Simulation summary

Task: estimate the ωB97M-V/SMD//B3LYP-D4 with no outer waters result for aqueous [Mn(C2O4)2(H2O)2]²⁻ (distorted octahedral, sextet, ligand bound by 4 carboxyl O; ligand, in any protonation state: oxalate).
Answer: Mn–O(carboxy) WBI 0.17 and Wiberg bond index (WBI) of the Mn–water bond 0.13